First-principles data

## BaFe₂S₄(1 0 0) in I4/m, tetragonal, slab thickness = 7.3 Å
PBE results
remark: doubtful
workfunction: 4.5 eV

## WReS₄ in Cm, monoclinic, isolated sheet, 1-layer
r2SCAN+rVV10 results
workfunction: 4.5 eV

## HfWNi₄(1 0 0) in C2/m, monoclinic, slab thickness = 15.6 Å
PBE results
workfunction: 4.2 eV

## HfTi₂N₃(101̄0) in P3̄m1, trigonal, slab thickness = 10.6 Å
vdW-DF results
workfunction: 3.8 eV

## Co₂GeSi(1 0 0) in P2₁, monoclinic, slab thickness = 4.5 Å
LDA results
workfunction: 4.8 eV

## TaTe₄(1 0 0) in P4/mcc, tetragonal, slab thickness = 6.6 Å
LDA results
workfunction: 5.0 eV

## Cu₂SnS₃(0 1 0) in Cc, monoclinic, slab thickness = 5.7 Å
PBE+D3 results
remark: doubtful
workfunction: 4.9 eV

## InAlNSb(112̄0) in P3m1, trigonal, slab thickness = 5.8 Å
PBE results
remark: doubtful
workfunction: 4.6 eV

## ScGe(0 0 1) in Cmcm, orthorhombic, slab thickness = 9.3 Å
LDA results
workfunction: 3.7 eV

## WMoSi₄(1 0 0) in C2/m, monoclinic, slab thickness = 12.1 Å
PBEsol results
workfunction: 4.6 eV

## Ta₂WSi₆, film with its surfaces parallel to the (001) planes, thickness ≈ 13 Å, indexed as {0001} in the underlying hexagonal cell, Hf substituted for the outermost Ta
RPBE results
workfunction: 3.3 eV

## Ag, film with its surfaces parallel to the (0001) planes, ca. 7 Å thick, outermost silver exchanged for gold
PBEsol results
workfunction: 5.0 eV

## Ni₂InBi(1 0 0) in Pmn2₁, orthorhombic, slab thickness = 4.1 Å
r²SCAN results
workfunction: 4.1 eV

## B2 MgSc(1 1 0), slab thickness = 5.0 Å
LDA results
workfunction: 3.6 eV

## IrCoNiSi6 in I4mm, (100) surface, 7.7 Å film
PBEsol results
workfunction: 4.9 eV

## Bi₂InSbS₂Te₄, neutral bismuth antisite on the sulfur site (Bi(S)) (next to 3 Bi, 2 In and 1 Sb) in a sheet, 20-atom simulation cell
PBEsol results
remark: doubtful
workfunction: 5.0 eV

## rhombohedral Bi(101̄1) in R3̄m, rhombohedral, slab thickness = 7.6 Å
r²SCAN results
remark: doubtful
workfunction: 4.4 eV
lab value: Bi (R-3m): work function 4.22 eV (relatively uncertain, photoemission)

## YS, film with its surfaces parallel to the (001) planes, ca. 11 Å thick, outermost yttrium exchanged for gadolinium
HSE06 results
remark: doubtful: this k-mesh is coarse for a metal
workfunction: 1.9 eV

## LaNiSi(1 1 0) in I4₁md, tetragonal, slab thickness = 5.8 Å
r²SCAN results
workfunction: 3.2 eV

## L12 MnNi₃(1 1 1), slab thickness = 4.1 Å
PBEsol results
workfunction: 4.6 eV

## tetrataenite (NiFe), (1 0 1) face, slab thickness = 10.3 Å
revPBE results
workfunction: 4.7 eV

## Rh₃Si₂(0001) in P3̄m1, trigonal, slab thickness = 15.1 Å
PBE results
workfunction: 4.6 eV

## In2GaTe3 in Immm, (100) surface, 8.7 Å film
PBE results
workfunction: 4.6 eV

## CaPtGa(0 1 0) in Pnma, orthorhombic, slab thickness = 6.6 Å
PBEsol results
workfunction: 3.4 eV